Computed values

compound & system & method & remark & result \\
\hline
amorphous In-Zn oxide (In:Zn = 5:1) & In atom (bonded to 6 O; 2.61 Å from the defect) (the lower in shift of 2 such) at interstitial H (charge -1; as a hydroxyl; nearest metals Zn at 2.5 Å, In at 2.6 Å, In at 2.6 Å, In at 2.7 Å and In at 3.1 Å) & r²SCAN & not checked against measurements; a learned potential made the glass; it may ionize in a larger cell; metals trap two of the electrons, and in HSE06 such forms are almost never as stable as charge +1; includes a lasting rearrangement of the glass; without the cell's charged background, about 0.2 eV higher per unit of positive charge; with the core hole its sign may differ & In 1s binding energy shift in the initial-state approximation, relative to the In mean in the pristine film 0.04 eV; In 1s BE shift (initial state only, same atom, defective minus pristine) 0.08 eV \\
a-InGaO (In:Ga = 2:1) & In atom (bonded to 6 O; 3.72 Å from the defect) at an O vacancy (charge +2; the missing O was bonded to 3 In and 1 Ga; nearest metals In at 2.4 Å, Ga at 2.5 Å, In at 2.5 Å, In at 2.6 Å and Ga at 3.3 Å) & r²SCAN & not checked against measurements; a learned potential made the glass; includes a lasting rearrangement of the glass; without the cell's charged background, about 0.2 eV higher per unit of positive charge; with the core hole its sign may differ & In 1s binding energy shift in the initial-state approximation, relative to the In mean in the pristine film 0.23 eV; In 1s BE shift (initial state only, same atom, defective minus pristine) -0.21 eV \\
amorphous In-Ga oxide (In:Ga = 1:5) & In atom (neighbours O at 2.01, 2.13, 2.14, 2.16 and 2.23 Å; nearest metal In at 3.15 Å), defect-free, quenched sample 5 & r²SCAN & not checked against measurements; a learned potential made the glass & In 1s binding energy shift in the initial-state approximation, relative to the In mean in the pristine film 0.09 eV \\
amorphous In-Ga-Zn-O (In:Ga:Zn = 10:1:1) & In atom (bonded to 6 O; 3.72 Å from the defect) at an O vacancy with one H 3.3 Å away (charge -1; as H on metal; the missing O was bonded to 2 Ga and 1 Zn; the metals nearest to the vacant site are Ga at 1.6 Å, In at 2.0 Å, Ga at 2.2 Å, Zn at 3.3 Å and In at 3.7 Å) & r²SCAN & not checked against measurements; a learned potential made the glass; it may ionize in a larger cell; metals trap two of the electrons, and in HSE06 such forms are almost never as stable as charge +1; includes a lasting rearrangement of the glass; without the cell's charged background, about 0.2 eV higher per unit of positive charge; with the core hole its sign may differ & In 1s binding energy shift in the initial-state approximation, relative to the In mean in the pristine film 0.05 eV; In 1s BE shift (initial state only, same atom, defective minus pristine) -0.07 eV \\
amorphous In-Ga-Zn-O (In:Ga:Zn = 5:1:6) & In atom (bonded to 5 O; 2.98 Å from the defect) at interstitial H (charge +1; as a hydroxyl; nearest metals Zn at 2.4 Å, Zn at 2.4 Å, In at 2.6 Å, Ga at 2.7 Å and In at 2.9 Å) & r²SCAN & not checked against measurements; a learned potential made the glass; without the cell's charged background, about 0.2 eV higher per unit of positive charge; with the core hole its sign may differ & In 1s binding energy shift in the initial-state approximation, relative to the In mean in the pristine film 0.16 eV; In 1s BE shift (initial state only, same atom, defective minus pristine) -0.04 eV \\
a-InGaO (In:Ga = 1:2) & In atom (bonded to 5 O; to 6 O without the defect; 2.49 Å from the defect) at an O vacancy (charge +2; the missing O was bonded to 2 In and 1 Ga; nearest metals In at 2.1 Å, Ga at 2.2 Å, In at 2.5 Å, In at 2.9 Å and In at 3.1 Å) & r²SCAN & not checked against measurements; a learned potential made the glass; includes a lasting rearrangement of the glass; without the cell's charged background, about 0.2 eV higher per unit of positive charge; with the core hole its sign may differ & In 1s binding energy shift in the initial-state approximation, relative to the In mean in the pristine film 0.10 eV; In 1s BE shift (initial state only, same atom, defective minus pristine) 0.27 eV \\
a-InZnO (In:Zn = 2:1) & In atom (bonded to 5 O; 3.55 Å from the defect) at interstitial H (charge -1; as a hydroxyl; nearest metals Zn at 2.4 Å, In at 2.8 Å, In at 2.9 Å, In at 3.0 Å and In at 3.1 Å) & r²SCAN & not checked against measurements; a learned potential made the glass; metals trap two of the electrons, and in HSE06 such forms are almost never as stable as charge +1; without the cell's charged background, about 0.2 eV higher per unit of positive charge; with the core hole its sign may differ & In 1s binding energy shift in the initial-state approximation, relative to the In mean in the pristine film -0.66 eV; In 1s BE shift (initial state only, same atom, defective minus pristine) 0.12 eV \\
amorphous In2O3 & In atom (bonded to 6 O; 3.67 Å from the defect) at interstitial H (charge -1; as H on metal; nearest metals In at 1.7 Å, In at 2.2 Å, In at 2.6 Å, In at 2.8 Å and In at 2.9 Å) & r²SCAN & not checked against measurements; a learned potential made the glass; usually not the lowest form at this charge; without the cell's charged background, about 0.2 eV higher per unit of positive charge; with the core hole its sign may differ & In 1s binding energy shift in the initial-state approximation, relative to the In mean in the pristine film -0.71 eV; In 1s BE shift (initial state only, same atom, defective minus pristine) 0.00 eV \\
amorphous In-Ga-Zn-O (In:Ga:Zn = 2:3:1) & In atom (bonded to 6 O; to 5 O without the defect; 2.96 Å from the defect) at interstitial H (charge -1; as a hydroxyl; nearest metals Ga at 2.5 Å, In at 2.7 Å, In at 2.8 Å, In at 3.0 Å and Ga at 3.0 Å) & r²SCAN & not checked against measurements; a learned potential made the glass; it may ionize in a larger cell; metals trap two of the electrons, and in HSE06 such forms are almost never as stable as charge +1; without the cell's charged background, about 0.2 eV higher per unit of positive charge; with the core hole its sign may differ & In 1s binding energy shift in the initial-state approximation, relative to the In mean in the pristine film -0.40 eV; In 1s BE shift (initial state only, same atom, defective minus pristine) -0.20 eV \\
amorphous In-Ga-Zn-O (In:Ga:Zn = 3:2:1) & In atom (bonded to 6 O; 3.23 Å from the defect) at an O vacancy holding two H (charge 0; as two H on metals; the missing O was bonded to 2 In and 1 Ga; nearest metals Ga at 2.0 Å, In at 2.0 Å, In at 2.2 Å, Ga at 3.2 Å and Ga at 3.4 Å) & r²SCAN & not checked against measurements; a learned potential made the glass; with the core hole its sign may differ & In 1s binding energy shift in the initial-state approximation, relative to the In mean in the pristine film -0.10 eV; In 1s BE shift (initial state only, same atom, defective minus pristine) -0.13 eV \\